Simulation summary

1. AlInScY2N5 in Imm2: PBEsol effective mass of electrons 0.32 m_e
2. In3Al2As4P in P1: r2SCAN+D3(BJ) effective mass of electrons 0.08 m_e
3. GeSb2Se2Te2 in R3m: PW91 (remark: doubtful: the gap is so narrow that the bands may be inverted) effective mass of electrons 0.13 m_e
4. Al4In3YO12 in R3: PBEsol effective mass of electrons 0.31 m_e
5. VInNa4O6 in Cm: PBE+U effective mass of electrons 0.87 m_e
6. thenardite (Na2SO4) in Fddd: mBJ effective mass of electrons 0.65 m_e
7. SbAs3Ta4O16 in P2: PBE (remark: doubtful) effective mass of electrons 0.90 m_e
8. Bi3SbSeTe5 in Cm, atomically thin sheet, 1-layer: rVV10 effective mass of electrons 0.09 m_e
9. GaInSe2 in P-3m1: LDA effective mass of electrons 0.07 m_e
10. 2H-MoTe2, atomically thin sheet, 1-layer: rev-vdW-DF2 effective mass of electrons 0.58 m_e
11. Ga3Se2S in Cm, atomically thin sheet, thickness of 2 layers: LDA effective mass of electrons 0.15 m_e
12. SnGeSi2O8 in C2: RPBE effective mass of electrons 0.66 m_e
13. Pb3ZrHf2O9 in Amm2: rSCAN effective mass of electrons 0.35 m_e
14. GaInSc2Y2N6 in C2: LDA effective mass of electrons 0.39 m_e
15. CdPSe3 in R-3, sheet, 2 layers: rev-vdW-DF2 effective mass of electrons 0.14 m_e
16. W2S3Se in Pm: r2SCAN+rVV10 (remark: doubtful) effective mass of electrons 0.55 m_e
17. Bi2InSbS2Te4 in Pm, sheet, 2 layers: PBE+D3(BJ) effective mass of electrons 0.14 m_e
18. Cs2SnCl6 in I4/mmm: PBEsol effective mass of electrons 0.55 m_e
19. CsPbBrCl2 in P4/mmm: PBEsol effective mass of electrons 0.19 m_e
20. Pb4HfZrTi2O12 in Imm2: PBE (remark: doubtful) effective mass of electrons 1.12 m_e
21. InBr3 in C2/m, atomically thin sheet, thickness of 2 layers: r2SCAN+D3(BJ) effective mass of electrons 0.53 m_e
22. In2SeS in C2/m: LDA effective mass of electrons 0.24 m_e
23. GaS in P-6m2, atomically thin sheet, thickness of 2 layers: LDA effective mass of electrons 0.52 m_e
24. Al4SbAs3 in P-43m: PBEsol effective mass of electrons 0.15 m_e
25. Hf2ZrS6 in C2/m: GLLB-SC (remark: doubtful) effective mass of electrons 0.66 m_e
26. Zn4Te3Se in P-43m: PBE effective mass of electrons 0.08 m_e
27. NbTaY3La3O14 in P1: PBE (remark: doubtful) effective mass of electrons 1.64 m_e
28. InAl3O6 in R3: PBEsol effective mass of electrons 0.36 m_e
29. As3PNb4O16 in P1: LDA effective mass of electrons 2.82 m_e
30. Zn3CdMg2O6 in C2: r2SCAN+D3(BJ)-ATM effective mass of electrons 0.25 m_e
31. In2TeSe in P63mc, atomically thin sheet, thickness of 2 layers: r2SCAN+D3(BJ) effective mass of electrons 0.17 m_e
32. PtPdRb4C4 in C2/m: LDA (remark: doubtful) effective mass of electrons 0.35 m_e